Computed values

With r²SCAN, we obtain for NiPt3 (Pmmm) a net moment of 0.5 μB/atom.